amorphous oxide with a metal composition of In:Ga:Zn = 2:3:1, O atom (neighbours Ga at 1.82 Å (which has 3 O), Ga at 2.10 Å (5 O), In at 2.30 Å (5 O), In at 2.35 Å (6 O); 3.01 Å from the defect) at an O vacancy (charge +1; the missing O was bonded to 1 In and 2 Ga; nearest metals Ga at 1.8 Å, In at 2.1 Å, Ga at 2.6 Å, Ga at 3.4 Å and Ga at 3.7 Å) by r2SCAN meta-GGA (remark: not checked against measurements; a learned potential made the glass; this form is never the stable one in HSE06) → isotropic ¹⁷O hyperfine coupling -40.0 MHz, principal ¹⁷O hyperfine value (smallest in size) -29.3 MHz, principal ¹⁷O hyperfine value (middle in size) -29.7 MHz, principal ¹⁷O hyperfine value (largest in size) -61.0 MHz
ligand exchange [Ru(H2O)6]²⁺ + C2H4NO2⁻ ⇄ [Ru(C2H4NO2)(H2O)4]⁺ + 2 H2O in aqueous medium, ligand, in any protonation state: glycinate by r²SCAN-D4/SMD//B3LYP-D4 with no outer waters (remark: the same calculation in ωB97M-V/SMD missed its lab check; the method's mean absolute error on like measurements is 8.8 log units) → log10 of the binding constant at 25 °C 20.7
amorphous oxide with a metal composition of In:Ga:Zn = 1:3:6, O atom (bonded to 1 In, 1 Ga and 1 Zn; 2.85 Å from the defect) at an O vacancy holding one H (charge +1; as H on metal; the missing O was bonded to 1 Ga and 3 Zn; nearest metals Ga at 1.7 Å, Zn at 2.1 Å, Zn at 2.4 Å, Zn at 2.8 Å and Zn at 3.3 Å) by HSE06 on r²SCAN geometries (remark: such values missed their lab check; a learned potential made the glass) → quadrupole coupling C_Q of ¹⁷O 5.92 MHz
Mo(C6H6)2 adsorbed on α-cristobalite SiO2(101) with 2.4 –OSi(CH3)3 and 2.4 –OH per nm², coverage 0.61 per nm², intact by RPBE-D3//r²SCAN+rVV10 (remark: not checked against measurements; one of several forms of this termination) → adsorption energy (negative if bound) -0.55 eV